MgCdGe₂As₄ (space group I-4) (+2% strain applied along the [100] axis) was studied in DFT-r2SCAN (remark: without LO-TO splitting), where its highest Γ-point phonon frequency equals 291 cm-1. ordered Hf₀.₂₅Ti₀.₇₅C (space group Pm-3m) was studied in DFT-r2SCAN, where its electronic DOS in a window of about ±0.2 eV centered on the Fermi energy equals 0.130 states/eV per atom. Within OFR2, Co₂CuAl (space group I4/mmm) is found to have a heat of formation of -0.12 eV atom⁻¹. Within HISS, Mg₃Cu₃In (space group R-3m) (with the lattice vectors of Mg₃Rh₃In) is found to have a theoretical band gap of 0.00 eV. In₂Ga₂AlN₅ (space group R3m) was studied in r2SCAN+rVV10, where its harmonic mean of the directional hole effective masses equals 0.374 m0. ordered Ba₀.₅Sr₁.₅Zn (space group P4mm) was studied in BEEF-vdW, where its heat of formation equals -0.18 eV atom⁻¹. Within PET-OMat-S (machine-learned potential), Mo2BGa (space group P63/mmc) is found to have a min. optical phonon freq. at Γ (imag. as negative) of 85.55 cm-1. Within HISS, Ta₄Au (space group I4/m) (biaxial ε∥ = +1%, (110) plane) is found to have an electronic DOS in a window of about ±0.2 eV centered on the Fermi energy of 0.664 states/eV per atom, a total energy per atom referenced to zero strain of 2.663 meV atom⁻¹ and an average of the two in-plane principal stresses (tension taken as positive) of 2.400 GPa.